{"compound": "ScCr2Ga4", "space_group": "I4/mmm", "method": "r2SCAN", "average Bader volume of Sc [Å³]": 11.9, "average Bader volume of Cr [Å³]": 12.9, "average Bader volume of Ga [Å³]": 18.2}